Task: estimate the DFT-PBEsol result for Pb on Al's site in wurtzite AlN (P63mc) (charge -1).
Answer: Pb-N bond length (3 nearest N atoms) 2.25 Å, radial force constant kr between Pb and each of its 3 nearest N neighbours 8.4 eV/Å², Pb–N distance (4th nearest N atom) 2.57 Å and spring constant along the line from lead to the 4th closest nitrogen atom 2.6 eV/Å²